Calculated properties

According to PBEsol + SOC, tetragonal La2PtAuAl6 (P4mm) has an rms Fermi velocity √⟨v_F²⟩ of 0.49 ×10⁶ m/s, a logarithmic moment ωln of the Eliashberg function of 15 meV, an Allen–Dynes root-mean-square phonon frequency ω2 of 22 meV, a λ⟨(ħω)²⟩ of 170 meV², an energy below which phonons contribute 50% of the EPC constant λ of 13 meV and a ħω_max of 44 meV.

At the r2SCAN+rVV10 and r2SCAN level, cubic Ca4As2Se (Fd-3m) shows a Fröhlich α (electrons) of 1.20, an electron polaron binding energy of 35 meV, an electron-polaron mass m_pol of 0.50 m_0 and an effective longitudinal optical phonon frequency of 28 meV.

According to r2SCAN meta-GGA, LaIrAs (I41md) has a mean atomic volume of 22.2 Å^3/atom.

At the r2SCAN meta-GGA level, monoclinic Sr2RhF7 (P2_1/c) shows an rms displacement u_rms of F along [100] at T = 298 K of 0.119 Å, a b-axis RMS displacement of F at 298 K of 0.120 Å and a 298 K rms displacement ⟨u_c²⟩^(1/2) of fluorine atoms of 0.119 Å.

At the r2SCAN meta-GGA level, rhombohedral CaBiO3 (R3) shows a frequency of the most intense Raman mode of 590 1/cm, a percent area of the most intense Raman band of 33, a Raman scattering efficiency S of the strongest mode of 710 ×10⁻⁹ per cm per sr, a total Raman efficiency S_tot of 2200 ×10⁻⁹ per cm per sr and a ⟨ε∞⟩ of 4.69.

According to HSE06 + SOC, holes in orthorhombic Na2CuAs (Cmcm) has a thermopower at 600 K for a doping level of 1e+18 cm⁻³ of 565 μV K⁻¹, a thermopower at 600 K for a doping level of 1e+19 cm⁻³ of 370 μV K⁻¹, a thermopower at 600 K for a doping level of 1e+20 cm⁻³ of 202 μV K⁻¹ and a thermopower at 600 K for a doping level of 1e+21 cm⁻³ of 98 μV K⁻¹.

According to PBEsol + SOC, orthorhombic Y2RhIrAl (Imm2) has a ħω_p,a of 4.3 eV, a ħω_p,b of 2.3 eV and an ωp (E ∥ c) of 2.0 eV.

At the r2SCAN meta-GGA level, tetragonal BaAl4Sb2O12 (I4/m) shows a 298 K rms displacement ⟨u_c²⟩^(1/2) of barium atoms of 0.098 Å, a u_rms,⊥c(Ba, 298 K) of 0.088 Å, a 298 K rms displacement ⟨u_c²⟩^(1/2) of aluminum atoms of 0.054 Å, a u_rms,⊥c(Al, 298 K) of 0.062 Å, a 298 K rms displacement ⟨u_c²⟩^(1/2) of antimony atoms of 0.045 Å and a u_rms,⊥c(Sb, 298 K) of 0.054 Å.

According to r2SCAN+U, layered Li2MnO3 (C2/m) (T = 300 K) has a frequency ω at which the normalized cumulative κL reaches 50% of 124 1/cm and a frequency ω at which the normalized cumulative κL reaches 90% of 305 1/cm.

According to r2SCAN+rVV10 and r2SCAN, monoclinic Al3AsTe3 (Cm) has an effective longitudinal optical phonon frequency of 33 meV.

According to r2SCAN+rVV10, tetragonal Ga2TeS4 (I4/m) (T = 300 K) has a lattice contribution to the thermal conductivity along a within one grain of size 100 nm of 3.4 W m⁻¹ K⁻¹, a b-axis κph within one 100 nm crystallite of 3.4 W m⁻¹ K⁻¹ and a lattice contribution to the thermal conductivity along c within one grain of size 100 nm of 4.2 W m⁻¹ K⁻¹.

At the r2SCAN+rVV10 level, tetragonal Mg5TeSe4 (I-4m2) shows a specific heat at constant volume at 298 K of 0.407 J g⁻¹ K⁻¹.